First-principles data

Calculations on the reaction of [NbO(OH)3(H2O)2] with HSO4⁻ and H⁺ in water to give [Nb(SO4)(OH)3(H2O)2] and H2O (ligand, in any protonation state: sulfate) with r2SCAN-D4/SMD//B3LYP-D4 with 12 explicit outer waters (remark: not checked against measurements, and ωB97M-V/SMD's mean absolute error on binding constants is 1.8 log units) yield a base-10 logarithm of the equilibrium constant at 25 °C of 3.7.
Calculations on the aqueous ligand substitution [Ti(OH)4(H2O)2] + C8H6O4 → [Ti(C8H5O4)(OH)3(H2O)2] + H2O (ligand, in any protonation state: phthalate) with PBE0-D3(BJ)/SMD//B3LYP-D4 with 12 explicit outer waters (remark: not checked against measurements, and ωB97M-V/SMD's mean absolute error on binding constants is 1.8 log units) yield a base-10 logarithm of the equilibrium constant at 25 °C of 8.1.